First-principles data

Within r2SCAN+rVV10, a single Mo adatom on free-standing monolayer h-BN with one B monovacancy under 6% biaxial tensile strain (remark: this method missed its lab check) is found to have a −ΔE_ads at the most stable site, relative to the free atom of 9.63 eV, a saddle-point energy for passing through, measured from the free-atom limit of -9.09 eV, an energy change on moving one Mo atom from the bulk to its most stable site of -3.64 eV, an energy relative to bulk Mo at the transition state for passing through of -3.10 eV, an energy relative to an adatom on the pristine sheet at its deepest site of -9.33 eV and a transition-state energy for passing through the sheet, relative to an adatom on the pristine sheet of -8.80 eV.
one Ru atom on free-standing monolayer 1H-MoS2 with three empty S columns about one ring was studied in RPBE on r2SCAN+rVV10 geometries (remark: the same calculation in r2SCAN+rVV10 missed its lab check), where its −ΔE_ads at the most stable site, relative to the free atom equals 5.33 eV, its saddle-point energy for passing through, measured from the free-atom limit equals -4.06 eV, its energy relative to an adatom on the pristine sheet at its deepest site equals -3.07 eV and its transition-state energy for passing through the sheet, relative to an adatom on the pristine sheet equals -1.80 eV.
single Fe adatom on a free-standing pristine 1T-TiS₂ monolayer was studied in rev-vdW-DF2 on r2SCAN+rVV10 geometries (remark: the same calculation in r2SCAN+rVV10 missed its lab check), where its −ΔE_ads at the most stable site, relative to the free atom equals 4.45 eV and its saddle-point energy for passing through, measured from the free-atom limit equals -2.53 eV.
Within rev-vdW-DF2 on r2SCAN+rVV10 geometries, one Pt atom on free-standing monolayer h-BN with a 21.8° tilt boundary of pentagons and heptagons, with N-N bonds (remark: the same calculation in r2SCAN+rVV10 missed its lab check) is found to have a −ΔE_ads at the most stable site, relative to the free atom of 2.22 eV, a saddle-point energy for passing through, measured from the free-atom limit of -0.04 eV, an energy relative to an adatom on the pristine sheet at its deepest site of -0.44 eV and a transition-state energy for passing through the sheet, relative to an adatom on the pristine sheet of 1.74 eV.
Interstitial O paired with F sitting off-centre in the Mo vacancy in Mo (molybdenum) (Im3̄m) (108-site supercell, 2.43 Å apart, sharing no host neighbours, F beside 5 Mo, O beside 5 Mo) was studied in PBEsol on rescaled r2SCAN geometries (remark: not checked against measurements; may include binding to the vacancy beside F; the interaction reaches far, so further shells and periodic images may matter), where its binding energy E_b (positive values indicate an attractive interaction) equals 2.657 eV.
one Pd atom on free-standing monolayer 1T-PtSe2 with one Se vacancy in the upper face was studied in HSE06+rVV10 on r2SCAN+rVV10 geometries (remark: the same calculation in r2SCAN+rVV10 missed its lab check), where its −ΔE_ads at the most stable site, relative to the free atom equals 4.32 eV, its saddle-point energy for passing through, measured from the free-atom limit equals -1.12 eV, its energy relative to an adatom on the pristine sheet at its deepest site equals -2.12 eV and its transition-state energy for passing through the sheet, relative to an adatom on the pristine sheet equals 1.09 eV.
Within PBEsol on rescaled r2SCAN geometries, the substitutional-interstitial Mo-H pair (Mo on the Al site) in Al (aluminium) (Fm3̄m) (108-site supercell) (remark: not checked against measurements; takes r2SCAN's k-mesh correction, which is too large for this functional) is found to have a binding energy E_b in the most energetically favorable arrangement identified (positive values indicate attraction) of 0.238 eV.
one Na atom on a free-standing octahedral (1T) HfS₂ monolayer missing one S atom from its upper face was studied in RPBE on r2SCAN+rVV10 geometries (remark: the same calculation in r2SCAN+rVV10 missed its lab check; a site away from the opening is lower), where its −ΔE_ads at the most stable site, relative to the free atom equals 1.71 eV and its energy relative to an adatom on the pristine sheet at its deepest site equals 0.32 eV.
Within RPBE on r2SCAN+rVV10 geometries, one W atom on free-standing monolayer 1H-WSe2 with a vacancy of one W and three of its Se neighbours (cut from the upper face) (remark: the same calculation in r2SCAN+rVV10 missed its lab check) is found to have a −ΔE_ads at the most stable site, relative to the free atom of 8.25 eV, a saddle-point energy for passing through, measured from the free-atom limit of -6.68 eV, an energy relative to an adatom on the pristine sheet at its deepest site of -7.67 eV and a transition-state energy for passing through the sheet, relative to an adatom on the pristine sheet of -6.10 eV.
Within rev-vdW-DF2 on r2SCAN+rVV10 geometries, an isolated W atom on suspended defect-free single-layer h-BN, strained 4% biaxially in tension (remark: the same calculation in r2SCAN+rVV10 missed its lab check) is found to have a −ΔE_ads at the most stable site, relative to the free atom of 0.44 eV and a saddle-point energy for passing through, measured from the free-atom limit of 2.18 eV.
Within HSE06-D3(BJ) on r2SCAN+rVV10 geometries, a single N atom on a pristine freestanding h-BN monolayer (remark: barely checked against measurements) is found to have an energy required to remove the atom from its most stable site to the free-atom state of 0.20 eV and an energy relative to ½ N2 (at its deepest site) of 4.67 eV.
one Ga atom on free-standing monolayer 1T-PtS2 with two S vacancies, one in each face and as close as they can be was studied in RPBE on r2SCAN+rVV10 geometries (remark: the same calculation in r2SCAN+rVV10 missed its lab check; the empty opening is metastable), where its −ΔE_ads at the most stable site, relative to the free atom equals 2.33 eV, its saddle-point energy for passing through, measured from the free-atom limit equals -1.16 eV, its energy relative to an adatom on the pristine sheet at its deepest site equals -1.07 eV and its transition-state energy for passing through the sheet, relative to an adatom on the pristine sheet equals 0.10 eV.
one Ag atom on a free-standing octahedral (1T) TiS₂ monolayer missing one S atom from its upper face was studied in rev-vdW-DF2 on r2SCAN+rVV10 geometries (remark: the same calculation in r2SCAN+rVV10 missed its lab check), where its −ΔE_ads at the most stable site, relative to the free atom equals 2.16 eV, its saddle-point energy for passing through, measured from the free-atom limit equals 0.13 eV, its energy relative to an adatom on the pristine sheet at its deepest site equals -0.28 eV and its transition-state energy for passing through the sheet, relative to an adatom on the pristine sheet equals 2.01 eV.
one Ca atom on a freestanding ML h-BN membrane with a tetra-vacancy (B site and its three nearest-neighbour sites empty) was studied in HSE06+rVV10 on r2SCAN+rVV10 geometries (remark: the same calculation in r2SCAN+rVV10 missed its lab check), where its −ΔE_ads at the most stable site, relative to the free atom equals 0.99 eV, its saddle-point energy for passing through, measured from the free-atom limit equals -0.64 eV, its energy relative to an adatom on the pristine sheet at its deepest site equals -0.77 eV and its transition-state energy for passing through the sheet, relative to an adatom on the pristine sheet equals -0.42 eV.
Within DFT-r2SCAN, the Ru-Cl complex formed by replacing two Cu atoms with one Ru and one Cl in Cu (copper) (Fm3̄m) (108-site supercell, 2.38 Å apart, on lattice sites 2.53 Å apart, sharing 4 host neighbours) (remark: this method missed its lab check on indium's pairs in Cu and Ag; the interaction reaches far, so further shells and periodic images may matter) is found to have a binding energy E_b (positive values indicate an attractive interaction) of -0.004 eV.
Cu adatom on free-standing DV-graphene with 4 rim C atoms exchanged for O was studied in HSE06+rVV10 on r2SCAN+rVV10 geometries (remark: the same calculation in r2SCAN+rVV10 missed its lab check), where its −ΔE_ads at the most stable site, relative to the free atom equals 0.54 eV, its saddle-point energy for passing through, measured from the free-atom limit equals -0.03 eV, its energy relative to an adatom on the pristine sheet at its deepest site equals -0.29 eV and its transition-state energy for passing through the sheet, relative to an adatom on the pristine sheet equals 0.22 eV.
Within RPBE on r2SCAN+rVV10 geometries, one Cd atom on free-standing graphene with a trivacancy (remark: the same calculation in r2SCAN+rVV10 missed its lab check) is found to have a −ΔE_ads at the most stable site, relative to the free atom of -0.59 eV, a saddle-point energy for passing through, measured from the free-atom limit of 0.34 eV, an energy relative to an adatom on the pristine sheet at its deepest site of 0.47 eV and a transition-state energy for passing through the sheet, relative to an adatom on the pristine sheet of 0.22 eV.
The N-O pair, with N interstitial and O substituting off-center for Ir, in Ir (iridium) (Fm3̄m) (108-site supercell, 2.27 Å apart, sharing no host neighbours, N beside 3 Ir, O beside 3 Ir) was studied in RPBE on rescaled r2SCAN geometries (remark: not checked against measurements; may include binding to the vacancy beside O; the interaction reaches far, so further shells and periodic images may matter), where its binding energy E_b (positive values indicate an attractive interaction) equals 0.774 eV.
Within rev-vdW-DF2 on r2SCAN+rVV10 geometries, one Pb atom on free-standing pristine monolayer 1T-ZrS2 (remark: the same calculation in r2SCAN+rVV10 missed its lab check; may not be converged) is found to have a −ΔE_ads at the most stable site, relative to the free atom of 2.59 eV and a saddle-point energy for passing through, measured from the free-atom limit of 1.73 eV.
Within rev-vdW-DF2 on r2SCAN+rVV10 geometries, one Ga atom on a free-standing octahedral (1T) PtSe₂ monolayer missing one Se atom from its upper face (remark: the same calculation in r2SCAN+rVV10 missed its lab check; may not be converged) is found to have a −ΔE_ads at the most stable site, relative to the free atom of 3.24 eV, a saddle-point energy for passing through, measured from the free-atom limit of -1.71 eV, an energy relative to an adatom on the pristine sheet at its deepest site of -1.52 eV and a transition-state energy for passing through the sheet, relative to an adatom on the pristine sheet of 0.01 eV.
Within RPBE on r2SCAN+rVV10 geometries, one Fe atom on a free-standing octahedral (1T) HfS₂ monolayer missing one S atom from its upper face (remark: the same calculation in r2SCAN+rVV10 missed its lab check) is found to have a −ΔE_ads at the most stable site, relative to the free atom of 3.33 eV, a saddle-point energy for passing through, measured from the free-atom limit of -1.39 eV, an energy relative to an adatom on the pristine sheet at its deepest site of -0.12 eV and a transition-state energy for passing through the sheet, relative to an adatom on the pristine sheet of 1.82 eV.
one K atom on suspended single-layer 1H-WSe₂ with a pair of neighbouring V_Se in the upper face was studied in HSE06+rVV10 on r2SCAN+rVV10 geometries (remark: the same calculation in r2SCAN+rVV10 missed its lab check), where its −ΔE_ads at the most stable site, relative to the free atom equals 2.50 eV, its saddle-point energy for passing through, measured from the free-atom limit equals 5.43 eV, its energy relative to an adatom on the pristine sheet at its deepest site equals -1.35 eV and its transition-state energy for passing through the sheet, relative to an adatom on the pristine sheet equals 6.57 eV.
one Nb atom on an ideal, vacancy-free InSe ML membrane (freestanding) was studied in HSE06+rVV10 on r2SCAN+rVV10 geometries (remark: the same calculation in r2SCAN+rVV10 missed its lab check; a lower state that displaces an atom of the sheet isn't counted), where its −ΔE_ads at the most stable site, relative to the free atom equals 3.70 eV.
Within rev-vdW-DF2 on r2SCAN+rVV10 geometries, one F atom on free-standing monolayer h-BN with a four-atom hole (one N and its three neighbours) whose 6 rim atoms are replaced by O (remark: barely checked against measurements) is found to have an energy required to remove the atom from its most stable site to the free-atom state of 2.19 eV, an energy relative to ½ F2 (at its deepest site) of -1.01 eV and an energy relative to an adatom on the pristine sheet (at its deepest site) of -0.11 eV.
Within HSE06+rVV10 on r2SCAN+rVV10 geometries, one Ta atom on a free-standing trigonal-prismatic (1H) MoTe₂ monolayer missing one Te atom from its upper face (remark: the same calculation in r2SCAN+rVV10 missed its lab check) is found to have a −ΔE_ads at the most stable site, relative to the free atom of 7.65 eV, a saddle-point energy for passing through, measured from the free-atom limit of -5.84 eV, an energy relative to an adatom on the pristine sheet at its deepest site of -5.23 eV and a transition-state energy for passing through the sheet, relative to an adatom on the pristine sheet of -3.43 eV.
Within rev-vdW-DF2 on r2SCAN+rVV10 geometries, one V atom on free-standing pristine monolayer 1T-PtSe2 (remark: the same calculation in r2SCAN+rVV10 missed its lab check) is found to have a −ΔE_ads at the most stable site, relative to the free atom of 4.52 eV and a saddle-point energy for passing through, measured from the free-atom limit of -2.80 eV.
one Cd atom on an ideal, vacancy-free InSe ML membrane (freestanding) was studied in rev-vdW-DF2 on r2SCAN+rVV10 geometries (remark: the same calculation in r2SCAN+rVV10 missed its lab check), where its −ΔE_ads at the most stable site, relative to the free atom equals 0.14 eV and its saddle-point energy for passing through, measured from the free-atom limit equals 1.55 eV.
one Sn adatom on free-standing graphene with a V2(H)4 divacancy, i.e. one H bonded to each of the 4 rim atoms was studied in r2SCAN+rVV10 (remark: this method missed its lab check), where its −ΔE_ads at the most stable site, relative to the free atom equals 1.16 eV, its saddle-point energy for passing through, measured from the free-atom limit equals 1.73 eV, its energy change on moving one Sn atom from the bulk to its most stable site equals 2.23 eV, its energy relative to bulk Sn at the transition state for passing through equals 5.12 eV, its energy relative to an adatom on the pristine sheet at its deepest site equals -0.70 eV and its transition-state energy for passing through the sheet, relative to an adatom on the pristine sheet equals 2.19 eV.
one Hf atom on free-standing graphene with a six-atom hole (one ring) whose 6 rim atoms are replaced by N was studied in RPBE on r2SCAN+rVV10 geometries (remark: the same calculation in r2SCAN+rVV10 missed its lab check), where its −ΔE_ads at the most stable site, relative to the free atom equals 7.33 eV and its energy relative to an adatom on the pristine sheet at its deepest site equals -6.44 eV.
Within rev-vdW-DF2 on r2SCAN+rVV10 geometries, one potassium atom on free-standing monolayer 1H-MoSe₂ with one molybdenum vacancy (remark: the same calculation in r2SCAN+rVV10 missed its lab check) is found to have a −ΔE_ads at the most stable site, relative to the free atom of 2.67 eV, a saddle-point energy for passing through, measured from the free-atom limit of -0.32 eV, an energy relative to an adatom on the pristine sheet at its deepest site of -1.40 eV and a transition-state energy for passing through the sheet, relative to an adatom on the pristine sheet of 0.95 eV.
Sn single atom on free-standing 1L 1H-MoS₂ with three S column vacancies about one ring was studied in HSE06+rVV10 on r2SCAN+rVV10 geometries (remark: the same calculation in r2SCAN+rVV10 missed its lab check), where its −ΔE_ads at the most stable site, relative to the free atom equals 4.64 eV, its saddle-point energy for passing through, measured from the free-atom limit equals -3.43 eV, its energy relative to an adatom on the pristine sheet at its deepest site equals -3.48 eV and its transition-state energy for passing through the sheet, relative to an adatom on the pristine sheet equals -2.28 eV.
one Cu atom on free-standing pristine monolayer 1H-MoS₂, at 6% biaxial tension was studied in r2SCAN+rVV10 (remark: this method missed its lab check), where its −ΔE_ads at the most stable site, relative to the free atom equals 2.55 eV, its saddle-point energy for passing through, measured from the free-atom limit equals -0.51 eV, its energy change on moving one Cu atom from the bulk to its most stable site equals 1.58 eV and its energy relative to bulk Cu at the transition state for passing through equals 3.62 eV.